H interstitial in amorphous In-Ti-O (In:Ti = 5:1), 155-atom model no. 6, EF = E_CBM, chemical potential from ½H₂ by HISS (remark: a learned potential made the glass; not checked against measurements; includes a lasting rearrangement of the glass) => minimum E_form over sites (q = -1, hydroxyl next to 2 trapped electrons) -0.47 eV
amorphous oxide of Ga and Zn in the atomic ratio 2:1, Ga atom (bonded to 5 O at 1.87 to 2.14 Å), quenched structure 5, no defects by r²SCAN with semicore states (remark: such values missed their lab check; a learned potential made the glass) => nuclear quadrupole coupling constant C_Q of ⁷¹Ga 14.3 MHz
a single Pb adatom on Cu(100) by r²SCAN+rVV10 (remark: this method missed its lab check on barriers) => surface migration energy by the hopping mechanism, easiest direction 0.367 eV
bare (111)-oriented gold surface, ordered monolayer of the phosphonic acid C11H25O3P (R-PO(OH)2 → RPO3H* + ½ H2, R = undecyl), 2-molecule cell, 3.92 molecules/nm² by r²SCAN+rVV10 on rev-vdW-DF2 geometries (remark: not checked against measurements; without the herringbone reconstruction) => reaction energy per molecule relative to the uncoated surface and gas-phase molecules (negative = favorable) -1.38 eV, work function of the unfunctionalized surface 5.30 eV